A Ga atom (bonded to 4 O; 2.42 Å from the defect) at an O vacancy holding two H (charge +2; as one H on metal and a hydroxyl; the missing O was bonded to 2 In and 1 Zn; nearest metals In at 2.1 Å, In at 2.1 Å, Zn at 2.6 Å, Zn at 3.6 Å and Zn at 3.6 Å) in low-density a-InGaZnO4 model with ρ = 5.53 g·cm⁻³ was studied in LAK on r2SCAN geometries (remark: such values missed their lab check; a learned potential made the glass), where its ⁷¹Ga quadrupolar coupling constant C_Q equals -22.8 MHz.